FeZr31N32 [Pm-3m] by DFT (r2SCAN) (remark: the magnetic order is undecided) → largest atomic moment 3.30 μB, magnetisation 0.00 T, size of the spin polarisation at Fermi level 0.00 %
Y5Si4 [Pnma] by DFT (r2SCAN) (remark: the magnetic order is undecided) → largest atomic moment 0.26 μB, magnetisation 0.13 T, size of the spin polarisation at Fermi level 9 %, lead of parallel spins over the best other order 2.4 meV per magnetic atom
Cu2MnSe4 [Imma] by DFT (r2SCAN) → largest atomic moment 3.30 μB, magnetisation 0.23 T, size of the spin polarisation at Fermi level 30 %, lead of parallel spins over the best other order 12 meV per magnetic atom
MnV2Si6 [#21] by DFT (r2SCAN) → largest atomic moment 1.18 μB, magnetisation 0.10 T, size of the spin polarisation at Fermi level 83 %, lead of parallel spins over the best other order 19 meV per magnetic atom
RhTm3Ge2 [#62] by DFT (r2SCAN) (remark: 4f moments left out; the magnetic order is undecided) → largest atomic moment 0.04 μB, magnetisation 0.03 T, size of the spin polarisation at Fermi level 41 %
CrAl2F9 [#164] by r2SCAN+U → largest atomic moment 2.40 μB, magnetisation 0.00 T, lead of parallel spins over the best other order -1 meV per magnetic atom
RhNiBa2 [#160] by r2SCAN+rVV10 (remark: the magnetic order is undecided) → largest atomic moment 0.08 μB, magnetisation 0.06 T, size of the spin polarisation at Fermi level 44 %
Co6Pd5 [P-1] by DFT (r2SCAN) (remark: the magnetic order is undecided) → largest atomic moment 2.17 μB, magnetisation 1.10 T, size of the spin polarisation at Fermi level 66 %
TaTi2O6 [#136] by DFT (r2SCAN) (remark: the magnetic order is undecided) → largest atomic moment 0.34 μB, magnetisation 0.12 T, size of the spin polarisation at Fermi level 100 %, lead of parallel spins over the best other order 2 meV per magnetic atom
Hf4TiN4 [I4/m] by DFT (r2SCAN) (remark: the magnetic order is undecided) → largest atomic moment 0.17 μB, magnetisation 0.04 T, size of the spin polarisation at Fermi level 21 %, lead of parallel spins over the best other order 0.0 meV per magnetic atom
Ta7NiLi8O24 [#1] by DFT (r2SCAN) (remark: the magnetic order is undecided) → largest atomic moment 0.47 μB, magnetisation 0.03 T, lead of parallel spins over the best other order 0.0 meV per magnetic atom
Mn2Li2Si2O7 [#40] by r2SCAN+U → largest atomic moment 4.29 μB, magnetisation 0.00 T, lead of parallel spins over the best other order -3 meV per magnetic atom
Fe3Ba3N5 [#2] by DFT (r2SCAN) → largest atomic moment 2.75 μB, magnetisation 0.00 T, size of the spin polarisation at Fermi level 0.00 %
VMo7F48 [Immm] by HSE06+D3 (remark: the magnetic order is undecided) → largest atomic moment 0.27 μB, magnetisation 0.01 T
Zn15Ti16SnO48 [R3] by r2SCANh (remark: the magnetic order is undecided) → largest atomic moment 0.62 μB, magnetisation 0.03 T
Mg7WO16 [#1] by DFT (r2SCAN) → largest atomic moment 0.74 μB, magnetisation 0.00 T